First-principles data

Compound, Symmetry, Functional, Calculated band gap E_g [eV]
Sr2SCl2, C2/m, HSE06+D3(BJ), 4.85